{"formula": "an O vacancy with added F near the interface of orthorhombic HfO2(100) on amorphous SiO2", "case": "0.3 Å into the orthorhombic HfO2 from interface 1", "xc": "hybrid DFT (HSE06)", "remark": "one site in one model; not checked against measurements", "binding energy (positive if bound) relative to interstitial F 6.0 Å into the amorphous SiO2 (Fermi level at the VBM of orthorhombic HfO2) [eV]": 3.34, "binding energy (positive if bound) relative to interstitial F 6.0 Å into the amorphous SiO2 (Fermi level at mid-gap of orthorhombic HfO2) [eV]": 3.34, "binding energy (positive if bound) relative to interstitial F 6.0 Å into the amorphous SiO2 (Fermi level at the CBM of orthorhombic HfO2) [eV]": -3.06}